| formula | space group | case | theory | remark | result |
|---|---|---|---|---|---|
| cubic Cd₂RuLi | Fm3̄m | - | RPBE | - | mean Fermi velocity ⟨vF⟩ 4.365 10⁵ m/s |
| orthorhombic TiHfSi₂ | Cmmm | - | GGA-PBE | doubtful | mean Fermi velocity ⟨vF⟩ 3.811 10⁵ m/s |
| orthorhombic CuNiHf₂ | Amm2 | (010) biaxial strain, ε∥ = +1.6%, ε⊥ = 0 | GGA-PBEsol | - | mean Fermi velocity ⟨vF⟩ 2.109 10⁵ m/s; E_strain 7.829 meV per atom |
| L11 CuNi | R3̄m | under 3 GPa pressure | r²SCAN+rVV10 | - | mean Fermi velocity ⟨vF⟩ 4.024 10⁵ m/s; maximum local spin moment 0.271 μ_B |
| SnCdSe2 | P4/mmm | - | r²SCAN | doubtful | mean Fermi velocity ⟨vF⟩ 7.119 10⁵ m/s |
| hexagonal ZrN | P6₃/mmc | - | SCAN | doubtful | mean Fermi velocity ⟨vF⟩ 4.680 10⁵ m/s |
| tetragonal NiW | P4/mmm | under biaxial strain of -2.4% in the (001) plane | GGA-PBEsol | - | mean Fermi velocity ⟨vF⟩ 3.969 10⁵ m/s; E_strain 18.31 meV per atom; ⟨σ∥⟩ (tension positive) -9.057 GPa |
| trigonal IrTe₂ | - | - | GGA-PBEsol | doubtful | mean Fermi velocity ⟨vF⟩ 5.929 10⁵ m/s |